r2SCAN run on amorphous InGaZnO4, Zn atom (bonded to 4 O; 3.42 Å from the defect) at an O vacancy holding one H (charge +1; as H on metal; the missing O was bonded to 2 In, 1 Ga and 1 Zn; nearest metals Ga at 2.0 Å, In at 2.3 Å, Zn at 2.3 Å, In at 2.4 Å and Zn at 3.3 Å) (remark: such values missed their lab check; a learned potential made the glass) finished: ⁶⁷Zn quadrupole coupling constant (C_Q) = 20.2 MHz, quadrupolar asymmetry parameter ηQ = 0.50
ωB97M-V//r²SCAN+rVV10 run on amorphous HfOF2, reaction Hf* + 4 F* + 3 SiCl4(g) → Hf vacancy + HfFCl3(g) + 3 SiFCl3(g) at a top Hf atom (originally bonded to 6 F), 1.39 nm² cell (remark: r2SCAN+rVV10 missed its lab check on which materials etch; one site of one small amorphous model) finished: overall reaction energy per atom removed = 2.05 eV
r²SCAN+rVV10 run on Fe_3 on graphene, lowest-energy structure lying parallel to the surface finished: shortest Fe-Fe distance in the cluster = 2.24 Å, shortest distance to a surface C atom = 2.05 Å, sum of the Bader charges of the cluster atoms = 1.14 e, net spin magnetisation of the cluster by Hirshfeld partitioning = 9.0 μ_B, cluster–substrate binding energy excluding the relaxation of the detached cluster (positive = bound) = 1.22 eV
PBEsol on r²SCAN geometries run on orthorhombic Si2 Ti1 [Fddd], interstitial Pd (Pd_i) diffusion, lattice parameters a < b < c (remark: not checked against measurements) finished: barrier to long-range 3D migration = 0.95 eV, formation energy of the highest transition state for Pd migration, referenced to bulk Pd = 3.12 eV
r2SCAN run on an extra Mg atom in amorphous SiO2 of ordinary density, built by bond switching, charge 0, mean over cells' lowest sites (remark: this method missed its lab check; the glass is a bond-switching model) finished: distance between Mg and the closest atom = 1.82 Å
B2GP-PLYP-D3(BJ)//ωB97X-D3(BJ) run on gaseous ZrCl, name: zirconium monochloride (remark: not checked against measurements; a ground state's spin is unsure) finished: IP_ad = 6.46 eV
rev-vdW-DF2 with spin-orbit coupling run on 4-layer stack of InSe in AbbA BaaB AccA CaaC stacking, bottom-up stacking notation, uppercase anions (remark: not checked against measurements) finished: mean electrostatic potential at the atomic positions in layer 2 referenced to that in layer 1 (bottom layer counted first) = 22.7 mV, mean electrostatic potential at the atomic positions in layer 3 referenced to that in layer 2 (bottom layer counted first) = -9.5 mV, mean electrostatic potential at the atomic positions in layer 4 referenced to that in layer 3 (bottom layer counted first) = -19.5 mV
r²SCAN+rVV10//rev-vdW-DF2 run on tetragonal Al1 Nb2 [P4_2/mnm] finished: ΔfH at T = 298 K within the harmonic approximation = -0.343 eV per atom
HSE06-D3(BJ)//r²SCAN+rVV10 run on native oxide of tungsten, modeled as amorphous WO3 with 4.1 OH per nm², reaction RuCpEt(CO)2 → Ru(C5H5)(CO)2* + Et* (RuCpEt(CO)2 = dicarbonyl(cyclopentadienyl)(ethyl)ruthenium), 1.46 nm² supercell (remark: not checked against measurements; one patch of a glass that a learned potential made) finished: reaction energy to the adsorbed products, relative to the separated reactants = 0.01 eV
HSE06 run on β-Si3N4, H–Ge defect pair (H_i–Ge_Si), ground-state configuration in each charge state (remark: not checked against measurements) finished: ΔV_rel (q = +1, EF = EV) = 6.0 Å³, Ω_rel for q = +1 with EF at the conduction-band minimum = 8.2 Å³, rate of change of the formation energy with equibiaxial tensile strain in (001), charge +1, Fermi level at the top of the valence band = -167 meV/%, strain sensitivity of the defect formation energy under [100] uniaxial tensile stress, signed minimum over orientations (q = +1, Fermi level at VBM) = -57 meV/%, formation energy change per unit tensile strain under [100] uniaxial stress, highest value over orientations, q = +1, EF at the valence band maximum = -38 meV/%
ωB97M-V//ωB97X-D3(BJ) run on gas-phase dissociation Rh(allyl)2 → Rh(allyl) + allyl (remark: not checked against measurements) finished: bond dissociation energy at 0 K = 2.50 eV
DD-PBE0 on HSE06 geometries run on MgO [Fm-3m], interstitial H, charge 0, spin 1/2, about Td symmetry, nucleus: O with 1 H at 1.93 Å and 6 Mg at 2.06 to 2.19 Å, 1.93 Å from the atom with the most spin, mean of 4 alike (remark: this charge is never the stable one) finished: ¹⁷O Fermi contact term = -88.3 MHz, A_dip(¹⁷O) (A∥ = A_iso + 2A_dip) = -19.0 MHz, nuclear quadrupole coupling constant of ¹⁷O = -0.32 MHz, net spin within the atom's Voronoi cell = 0.111 electrons
r²SCAN-D4//ωB97X-D3(BJ) run on gaseous COS, name: carbonyl sulfide finished: IP_ad = 11.16 eV
RPBE//rev-vdW-DF2 run on reaction CH3C(C)CHC(C)CH2* + O* → CH3C(C)CHC(C)CH* + OH* on the Ru(0001) surface (remark: not checked against measurements) finished: ΔE_rxn (species adsorbed separately) = 0.97 eV
RPBE on rev-vdW-DF2 geometries run on one Ir atom on suspended single-layer 1H-NbS2 with two vertically aligned S vacancies, one per face (remark: not checked against measurements; leaving the opening costs more) finished: through-plane migration barrier across the sheet from the landing site = 1.70 eV
ωB97M-V//r²SCAN+rVV10 run on fivefold-coordinated site on ScF3(100), reaction Sc* + 3 F* + NH3(g) → Sc vacancy + ScF3(NH3)(g) at a top Sc atom (originally bonded to 5 F), 1.62 nm² surface cell (remark: not checked against measurements; the vacancy's form may be peculiar to r2SCAN+rVV10) finished: overall reaction energy per atom removed = 3.97 eV
DD-PBE0 run on an interstitial O2 molecule in amorphous In-Ga-Zn oxide (In:Ga:Zn = 4:2:3), at a site beside a void where it rests at charge -1 as a superoxide ion, with O bonded to Zn at 2.10 Å, Zn at 2.17 Å, and O bonded to Zn at 2.05 Å, Zn at 2.48 Å, Fermi level at the conduction band minimum, against O2 gas (remark: a learned potential made the glass; not checked against measurements, and a related check on crystals missed; without dispersion; one site in one model; includes a lasting rearrangement of the glass) finished: energy required to form the defect in charge state -1 = 0.34 eV
B3LYP-D4/C-PCM run on the aqueous cleavage of the Si-B bond of Si(OH)3-BH3⁻ (a cluster model of boron-doped silicon) by HF2⁻, 3 further explicit waters, etchant at 1 mol/L, direct path with no adduct (remark: this method missed its lab check; continuum solvation is poor at so high a charge) finished: G(top) − G(bottom) at 25 °C for the two points that set the ωB97M-V barrier = 93.1 kJ/mol
r²SCAN+rVV10 run on metal-ferroelectric-metal stack of (001)-oriented P4mm PbTiO3 and Pt(001) electrodes at zero bias, 17 cation planes thick, ending in PbO, at -1% biaxial strain, fcc Pt strained to fit the film, abrupt single-domain model, planes counted from the interface that the polarization points away from (remark: not checked against measurements) finished: cation–anion polar displacement along the film normal in cation plane 13 = 0.51 Å, cation–anion polar displacement along the film normal in cation plane 14 = 0.38 Å, cation–anion polar displacement along the film normal in cation plane 15 = 0.53 Å, cation–anion polar displacement along the film normal in cation plane 16 = 0.39 Å, cation–anion polar displacement along the film normal in cation plane 17 = 0.55 Å
LDA run on La/Nb co-substituted Pca2₁ HfO2 (La on 12.5% of cation sites, Nb on 12.5% of cation sites), zero stress, one Hf24La4Nb4O64 SQS supercell, coherent switching path through the t-phase (remark: not checked against measurements) finished: ΔEsw (switching barrier) = 28.4 meV per formula unit, energy of the polarization-reversed state with respect to the starting state, for a fixed dopant arrangement = -8.1 meV per formula unit, Ps along c (ΔP/2) = 53.5 μC/cm2
r2SCAN run on hexagonal SiC (4H, P6₃mc) with 1.0×10²¹ As atoms/cm³ occupying 2.08% of the Si positions, r2SCAN cell dimensions of the dopant-free crystal, periodic neutral dopants, k site 4-fold coordinated by C, local point group 3m, spin-orbit effects excluded (remark: not checked against measurements; another form is close in energy, and other methods may prefer it) finished: rms electron–impurity matrix element times supercell volume at momentum transfer 1.18 Å⁻¹, 0.00 eV from the band edge = 19 eV Å³
r2SCAN run on H in fcc Cu (at the Σ3 (111)[1-10] coherent twin STGB), interstitial solute, areal density 6.02 nm⁻² (remark: the solute's site lies off the boundary plane) finished: shortest H–Cu interatomic distance = 1.83 Å, Bader charge of the H solute = -0.28 e, additional expansion perpendicular to the boundary plane vs. the clean boundary = 0.08 Å
HSE06 run on wurtzite AlN doped with 20.8% Sc on the cation sites, zero external stress, random alloy modelled by one Al38Sc10N48 SQS (remark: the same calculation in r2SCAN+rVV10 missed its lab check) finished: squared thickness-mode coupling factor k_t² = 13.8 %
PBEsol on HSE06 geometries run on zincite (ZnO), As substitutional on Zn, charge +2, spin 1/2, about C3v symmetry, nucleus: O with 1 As at 1.79 Å and 3 Zn at 2.16 Å, 1.79 Å from the atom with the most spin (remark: this charge is never the stable one) finished: ¹⁷O Fermi contact term = -68.3 MHz, A_dip(¹⁷O) (A∥ = A_iso + 2A_dip) = -8.98 MHz, nuclear quadrupole coupling constant of ¹⁷O = -6.01 MHz, net spin within the atom's Voronoi cell = 0.058 electrons